First-principles data

Compound; Symmetry; System; Method; Remark; Result
hexagonal La2O3; P-3m1; Al on La's site, charge -1, spin 1/2, about Cs symmetry; HSE06; the cell is far too small for this state; "total aluminum spin population 0.00 electrons; total lanthanum spin population 0.54 electrons; total oxygen spin population 0.46 electrons"
O-site Cl in amorphous In-Ga mixed oxide ([In]:[Ga] = 1:5); -; at an O site originally bonded to Ga at 1.85 Å, Ga at 1.86 Å, In at 2.18 Å, Fermi level at the conduction band minimum, against ½Cl2 and ½O2; HSE06; "a learned potential made the glass; not checked against measurements; one site in one model"; formation energy at charge +1 2.39 eV
reaction Si(CH3)(N(C(CH3)(NCH(CH3)2))(CH(CH3)2))* → iPr-amd* + SiCH3* on Co(0001); -; iPr-amd: N,N'-diisopropylacetamidinate; harmonic transition-state theory on rev-vdW-DF2; this method missed its lab check on barriers; "decadic logarithm of the forward rate coefficient in s⁻¹ at 200 °C 9.6; decadic logarithm of the forward rate coefficient in s⁻¹ at 300 °C 10.1; decadic logarithm of the forward rate coefficient in s⁻¹ at 400 °C 10.5; log10 of the backward rate constant in site⁻¹ s⁻¹ at 300 °C and unit coverages 7.2"
gas-phase dissociative electron attachment e⁻ + HMe-amd → CH3NC(CH3)NH + CH3⁻; -; parent molecule: N,N'-dimethylacetamidine; CCSD(T)//ωB97X-D3(BJ); not checked against measurements; Eth (thermochemical, 0 K) 3.28 eV
surface step cyclo[CH2CH2CH2CHCH]* → cyclo[CH2CH2CHCHCH]* + H* on the Ru/Si-terminated CsCl-type RuSi(110) surface; -; -; rev-vdW-DF2; not checked against measurements; ΔE_rxn (species adsorbed separately) 0.40 eV
rhodium thermal ALD on the Rh(111) surface by alternating RhCl3 and H2 pulses; -; doses: 10 Pa for 2 s then 100 Pa for 10 s, with 5 s purges; a mean-field microkinetic model on rev-vdW-DF2 (worse than guessing on published processes); "this model missed its lab check; by-products leave only because the model's crowding weakens their binding; near this end, growth may be false, as a reactant would probably just condense"; "T_low of the atomic layer deposition window, scanned from 50 to 400 °C 125 °C; atomic layer deposition window, upper temperature (scanned 50–400 °C) 275 °C"
pristine Ru(0001); -; "band of the Mo-Cl stretch of Cl bonded to Mo (mixed with the Ru-O stretch of O bonded to Mo and Ru; one mode per cell) at the reacting site after the step MoO2Cl2 → MoO2Cl* + Cl*, 1.0 nm² cell"; GGA-PBEsol; the product may have lower forms; bond length averaged over the stretching bonds 2.253 Å
bixbyite In2O3; Ia-3, cubic; F–vacancy complex (F(O)–Va(In)), charge -1, spin 1/2, on the In site with 6 O at a mean 2.19 Å, about C1 symmetry, nucleus: In with 6 O at 2.08 to 2.22 Å, 2.17 Å from the atom with the most spin; HSE06; "this charge is never the stable one; the isotropic part lacks core polarization"; "smallest-magnitude principal value of the ¹¹⁵In hyperfine tensor -101 MHz; intermediate-magnitude principal value of the ¹¹⁵In hyperfine tensor -103 MHz; largest-magnitude principal value of the ¹¹⁵In hyperfine tensor -111 MHz"
CdI2-type HfS2; -; Cl at an interstitial site (Cl(i)); HSE06; -; nearest-neighbour Cl–Hf distance, charge state -1 2.53 Å
amorphous Si3N4 with 4.3 NH2 and 4.3 NH per nm²; -; "Mo(CO)6 adsorbed on a full inhibitor layer of benzotriazole (bound by benzotriazole + NH2* → C6H4N3* + NH3; 3.4 per nm²), less one molecule per cell,, 1.16 nm² cell"; HSE06-D3(BJ)//r2SCAN+rVV10; "not checked against measurements; one patch of a glass that a learned potential made; the slab has a lower form"; molecular ΔE_ads (negative for binding) -0.75 eV
gas-phase dissociation SiMe(OMe) → Si(OMe) + CH3; -; -; CCSD(T)//ωB97X-D3(BJ); not checked against measurements; D_0 3.14 eV
low-density a-InGaZnO4 model with ρ = 5.24 g·cm⁻³; -; "O atom (bonded to 3 Ga; 3.57 Å from the defect) at interstitial H (charge -1; as H on metal; nearest metals In at 1.9 Å, In at 2.1 Å, Ga at 3.1 Å, Ga at 3.1 Å and Zn at 3.4 Å)"; HSE06 on r2SCAN geometries; "such values missed their lab check; a learned potential made the glass; usually not the lowest form at this charge"; ¹⁷O quadrupolar coupling constant C_Q 6.44 MHz